{"compound": "alpha-quartz SiO2", "system": "Sc at the Si position (Sc_Si), charge 0, spin 1/2, about C1 symmetry, nucleus: Sc with 4 O at 1.89 to 2.11 Å, part of the defect, 2.11 Å from the atom with the most spin", "method": "PBEsol on HSE06 geometries", "remark": "not checked against measurements; HSE06, which gave the structure, may spread the hole too far", "⁴⁵Sc quadrupolar coupling constant CQ [MHz]": -42.6}